Calculated properties

an adatom of Hf on free-standing monolayer InSe
functional: HSE
remark: the same atoms are lower as another defect; such sites, shapes and spins missed their lab check
Δz of Hf above the outermost atomic plane (q = 0): 0.45 angstrom